| crystal | space group | functional | formation energy [eV/atom] |
|---|---|---|---|
| Ra₂ScReO₆ | Fm3̄m | DFT-r2SCAN | -2.85 |
| Y₃BiS₆ | P2₁/m | DFT-r2SCAN | -1.89 |
| Hf₂RuSi₂ | C2/m | DFT-r2SCAN | -0.91 |
| C₁₀H₁₂ClCuNO₄ | P1̄ | r2SCAN+rVV10 | -0.37 |
| K₃Tl₃PtO₈ | R3̄m | DFT-r2SCAN | -1.13 |
| BaPt2Si2 | C2/m | DFT-r2SCAN | -0.94 |
| ordered Ge₀.₅Si₀.₅F₃ | Fmmm | r2SCAN+rVV10 | -2.84 |
| Pd₅In₂Ga | Pbam | DFT-r2SCAN | -0.61 |
| Ag₂BiTeO₆ | R3̄ | DFT-r2SCAN | -0.77 |
| Mg₃Ag₄Al₄ | Immm | DFT-r2SCAN | -0.04 |
| MgPd₂Zn₂Ga₂ | R3̄m | DFT-r2SCAN | -0.44 |
| Sr₂Pd₃Sb₃ | Immm | r2SCAN+rVV10 | -0.89 |